DFT results

| crystal | symmetry | case | functional | remark | result | measured |
|---|---|---|---|---|---|---|
| IrRhZnGa | #216 | (110)-oriented surface, t_film = 8.5 Å | HSE06 hybrid DFT | doubtful | mean density of states in a window of roughly ±0.2 eV centred on EF 0.374 states/eV per atom | - |
| Sr3MgIn | Cmcm | (001) surface, 5.8 Å film | DFT-LDA | - | mean density of states in a window of roughly ±0.2 eV centred on EF 0.820 states/eV per atom | - |
| PdSbF6 | #225 | (001)-oriented surface, t_film = 12.5 Å | r2SCAN+SOC | - | mean density of states in a window of roughly ±0.2 eV centred on EF 0.768 states/eV per atom | - |
| Sr4IrAu | P4/mmm | - | DFT-LDA | - | mean density of states in a window of roughly ±0.2 eV centred on EF 0.242 states/eV per atom | - |
| Ba2AuSi | #160 | (11-20)-oriented surface, t_film = 8.9 Å | BEEF-vdW | - | mean density of states in a window of roughly ±0.2 eV centred on EF 0.685 states/eV per atom | - |
| Hf2AsP | #194 | (11-20)-oriented surface, t_film = 7.4 Å | DFT-LDA | - | mean density of states in a window of roughly ±0.2 eV centred on EF 0.558 states/eV per atom | - |
| Mn5Ge | #65 | (100)-oriented surface, t_film = 7.4 Å | optPBE-vdW | doubtful | mean density of states in a window of roughly ±0.2 eV centred on EF 1.072 states/eV per atom; spin polarization ratio near the Fermi energy 15.13 %; largest on-site spin moment 2.304 μB | - |
| NiBi2O6 | #136 | (001)-oriented surface, t_film = 4.9 Å | SOGGA | - | mean density of states in a window of roughly ±0.2 eV centred on EF 0.880 states/eV per atom; spin polarization ratio near the Fermi energy -89.21 %; largest on-site spin moment 0.362 μB | - |
| CaPd2NiGa4 | #166 | - | HISS | - | mean density of states in a window of roughly ±0.2 eV centred on EF 0.271 states/eV per atom | - |
| MnRhCoZn | #216 | (110)-oriented surface, t_film = 4.1 Å | DFT-LDA | - | mean density of states in a window of roughly ±0.2 eV centred on EF 1.516 states/eV per atom; spin polarization ratio near the Fermi energy -24.14 %; largest on-site spin moment 3.574 μB | - |
| SrZn2InGa | #107 | (100)-oriented surface, t_film = 8.8 Å | BEEF-vdW | - | mean density of states in a window of roughly ±0.2 eV centred on EF 0.474 states/eV per atom | - |
| Ru3B | #63 | (110)-oriented surface, t_film = 5.3 Å | GGA-PBEsol | - | mean density of states in a window of roughly ±0.2 eV centred on EF 1.088 states/eV per atom | - |
| AuAl8 | #139 | - | MGGAC | - | mean density of states in a window of roughly ±0.2 eV centred on EF 0.307 states/eV per atom | - |
| LaPtGa2 | - | (001) film, roughly 9 angstroms thick, using the ordered phase's crystallographic axes, outermost gallium atoms replaced by indium | HISS | - | mean density of states in a window of roughly ±0.2 eV centred on EF 0.579 states/eV per atom | - |
| Ag3Br2Cl2 | #2 | (110)-oriented surface, t_film = 9.2 Å | r2SCAN meta-GGA | - | mean density of states in a window of roughly ±0.2 eV centred on EF 0.363 states/eV per atom | - |
| Nb5VW4 | #123 | (110)-oriented surface, t_film = 9.0 Å | GGA-PBEsol | - | mean density of states in a window of roughly ±0.2 eV centred on EF 0.959 states/eV per atom | - |
| Y2SiSe | #166 | - | r2SCAN-L | - | mean density of states in a window of roughly ±0.2 eV centred on EF 0.181 states/eV per atom; Fermi velocity averaged over the Fermi surface 4.682 10⁵ m/s | - |
| Ta2WMn | #51 | - | HISS+SOC | - | mean density of states in a window of roughly ±0.2 eV centred on EF 0.436 states/eV per atom | - |
| SrAu2Sn2 | P21/m | (100) surface, 9.5 Å film | r2SCAN meta-GGA | doubtful | mean density of states in a window of roughly ±0.2 eV centred on EF 0.503 states/eV per atom | - |
| MnAl | #221 | - | HSE12s | - | mean density of states in a window of roughly ±0.2 eV centred on EF 0.273 states/eV per atom; spin polarization ratio near the Fermi energy -56.10 %; largest on-site spin moment 4.011 μB | MnAl (τ, P4/mmm): ordered moment 1.94 μB (for Mn) |
| CoAgAl2 | #225 | (110)-oriented surface, t_film = 4.2 Å | r2SCAN meta-GGA | - | mean density of states in a window of roughly ±0.2 eV centred on EF 0.754 states/eV per atom | - |
| CaPt2Ga2 | - | (100) film, roughly 8 angstroms thick, using the ordered phase's crystallographic axes, outermost calcium atoms replaced by strontium | GGA-PBEsol | doubtful | mean density of states in a window of roughly ±0.2 eV centred on EF 0.482 states/eV per atom | - |
| MgPd5Ag4 | P4/mmm | (101) surface, 6.2 Å film | r2SCAN meta-GGA | - | mean density of states in a window of roughly ±0.2 eV centred on EF 0.370 states/eV per atom | - |
| BaMnCoP2 | - | (100) film, around 8 angstroms thick, outermost manganese swapped out for copper | GGA-PBEsol | - | mean density of states in a window of roughly ±0.2 eV centred on EF 0.640 states/eV per atom; spin polarization ratio near the Fermi energy -21.72 %; largest on-site spin moment 0.773 μB | - |